At the r2SCAN meta-GGA level, a neutral vacant Si site in zinc-blende GeSi (F-43m, cubic) (Si-rich regime) shows a formation enthalpy of 3.15 eV.

According to r2SCAN+rVV10, the (011) surface of orthorhombic Sc4PS2 (Cmcm, orthorhombic) has an E_surf of 1.27 J/m².

According to r2SCAN meta-GGA, monoclinic Ti6N5 (C2/m, monoclinic) has a shear modulus μ of 161 GPa and a Young's modulus of 397 GPa.

At the r2SCAN+U level, monoclinic Na2Fe(SO4)F3 (P21/m, monoclinic) shows a heat of formation of -2.28 eV/atom.

At the HSE06, as a correction to r2SCAN+rVV10 level, the (11-20) surface of trigonal CaMg2As2 (P-3m1, trigonal) shows an IP_HSE06 of 4.55 eV and an electron affinity χ calculated with HSE06 of 2.74 eV.

According to r2SCANh, tetragonal BaCu2O2 (I41/amd, tetragonal) has a heat of formation of -1.52 eV/atom.

According to r2SCAN meta-GGA, Ti2Nb3B6 (Cmmm) has a V/N of 10.5 Å³/atom.

According to r2SCAN+rVV10, monoclinic Pb4Bi2Se7 (C2/m, monoclinic) has a net magnetization of 0.00 μB per atom.